intermetallic CaCu<sub>9</sub>In<sub>2</sub> (space group P4/mbm, tetragonal), (2 0 1) surface by r2SCAN -> surface formation energy 1.35 J m⁻²
Ba4LaIn2HfO10 (space group P4/mmm) by r2SCAN -> calculated density 6.91 g/cm^3, decomposition energy ΔE<sub>d</sub> (compound minus competing phases) 58 meV per atom, energy of cohesion 5.73 eV per atom, D(E<sub>F</sub>) 0.10 per eV per atom